{"formula": "MoCo₇", "sg": "No. 187", "xc": "PBEsol", "bulk modulus B0 [GPa]": 260}
{"formula": "Ni₆ZnPb", "sg": "No. 187", "xc": "PBEsol", "volume per atom [Å³/atom]": 12.1}
{"formula": "Y₂FeO₄", "sg": "No. 139", "case": "at 6 GPa", "xc": "WC", "net magnetic moment μ [μB/atom]": 0.37}
{"formula": "W₅Ge₃", "sg": "No. 140", "case": "under biaxial strain of -2% in the (001) plane", "xc": "MACE-MPA-0 (machine-learned potential)", "volume per atom [Å³/atom]": 14.7}